Within r2SCAN, the (11-20) surface of V2RhC [P63/mmc] (5.7 Å film) is found to have a surface energy of 3.03 J/m2.